Sb2 Te3 (space group #62), temperature: 600, bands: hse06, carriers: electrons, doping: 19
functional: perturbation theory (r²SCAN)
high-frequency dielectric constant used as input to AMSET: 24.9

Al1 Ga1 Os1 (space group #43)
functional: DFT-r2SCAN
enthalpy of formation: -0.43 eV atom⁻¹

Co1 Fe3 (space group #123)
functional: r²SCAN+DMFT at 600 K with a fixed double counting
resistivity change with the assumed scattering rate scaled by 0.1: 11 %
thermoelectric power factor S²σ of the paramagnetic phase at 600 K from DMFT: 0.0 μW/(cm K²)
electronic thermal conductivity κ_e in the paramagnetic state at 600 K from DMFT: 20.6 W m⁻¹ K⁻¹

C2 Mn1 O6 Sr1 (space group #148)
functional: r²SCAN+U
net spin moment: 0.00 μ_B/atom

Cu3 Hf1 Na1 O6 Ti1 (space group #182)
functional: DFT-r2SCAN
crystal density: 5.89 g/cm3
energy relative to the most stable decomposition products: 41 meV per atom
cohesive energy E_c: 5.60 eV atom⁻¹

As2 Bi13 (space group #164)
functional: r²SCAN+rVV10
average volume per atom: 32.7 Å3/atom

Be3 N4 W1 (space group #31)
functional: DFT-r2SCAN
enthalpy of formation: -0.98 eV atom⁻¹

Rb6Cr7Te10 (space group Amm2), temperature: 300
functional: Boltzmann equation in r²SCAN
remark: without scattering by spins
r2SCAN BTE lattice thermal conductivity at 300 K, averaged over x, y and z: 0.28 W m⁻¹ K⁻¹
minimum over directions of the lattice thermal conductivity κ_l at 300 K from r2SCAN Boltzmann transport: 0.19 W m⁻¹ K⁻¹
κ_L anisotropy (max/min) at 300 K from the r²SCAN phonon BTE: 1.77

Hf3TiNi2 (space group Fd-3m)
functional: DFT-r2SCAN
shear modulus G: 57 GPa
E-modulus: 150 GPa

La3Ac4Te8 (space group I4/mmm), (110) surface
functional: r²SCAN+rVV10
surface energy σ: 0.54 J/m²

fluorite-type BaBr2 (space group Fm-3m)
functional: DFT-HSE06
calculated electronic band gap: 5.72 eV

SrFe2O4 (space group P21)
functional: r²SCAN, quasi-harmonic to first order
mean linear thermal expansion coefficient at 300 K from r2SCAN: 10.4 ×10⁻⁶ K⁻¹
mean linear CTE (300–1000 K, r2SCAN): 11.6 ×10⁻⁶ K⁻¹
average Grüneisen parameter at 300 K (r2SCAN): 0.83
r2SCAN thermal pressure coefficient at 300 K: 1.84 MPa/K